Simulation summary

When SnGe3SSe3 (space group R3m) is calculated with PBE, the volume is 24 Å³/atom.

We ran PET-OMat-S (machine-learned potential) on orthorhombic Sr2GaAl2Ge (space group No. 25) and found that its volume is 26 Å³/atom.

We ran rVV10 on Ga2NCl (space group P3m1) and found that its density is 3.925 g/cm³, its mean distance to the nearest neighbour is 2.246 Å, its lattice constant a is 3.293 Å, its lattice constant c is 34.05 Å and its mean distance from the Cl site to its first shell of neighbours is 3.068 Å.

We ran HSE06 on arsenopyrite-type FeSbS and found that its calculated band gap is 1.4 eV.

We ran PBE+D3(BJ) on tetragonal CsAgO (space group No. 139) and found that its calculated smallest direct gap is 1.516 eV.

When hexagonal ReC2 (space group No. 194) is calculated with PBEsol, the density of states within about 0.2 eV of the Fermi level is 0.384 states/eV per atom, the Drude plasma energy (mean over directions) is 7.160 eV, the Drude plasma energy (in the basal plane) is 7.120 eV, the Drude plasma energy (along c) is 7.240 eV, the resistivity times mean free path, ρλ (mean over directions) is 6.925 10⁻¹⁶ Ω m² and the resistivity times mean free path, ρλ (in the basal plane) is 7.024 10⁻¹⁶ Ω m².

When TlInSeTe (space group Ima2) (-2% biaxial strain in the (010) plane) is calculated with rSCAN, the calculated band gap is 0.6 eV.

When monoclinic Fe3Ni3Se8 (space group No. 12) (-4.5% (001) biaxial strain) is calculated with LDA, the volume is 14 Å³/atom.